We ran rVV10 on HfSn2S3Se3 in R3 and found that its E_form is -0.70 eV per atom.